DFT results

Within rev-vdW-DF2, CH(ads) on I-precovered Ir(111) with an I areal density of 5.8 × 10^14 cm⁻² (1.03 nm² cell) is found to have a smallest bond length between C of the adsorbate and Ir of the surface of 1.99 Å and a C–H bond length in the adsorbate of 1.10 Å.